Q: What does r2SCAN+rVV10 give for the etch step (*Si)2(*SiH)SnH + H(g) → (*Si)2SnH2 + *SiH• (H• breaking the Sn-Si dimer bond, from the Sn side; Sn in place of the reacting Si atom) on (100) silicon with a 2×1 dimer reconstruction and every dimer atom singly H-terminated (1.18 nm² cell)?
A: The length of the new Sn-H bond in the product is 1.72 Å.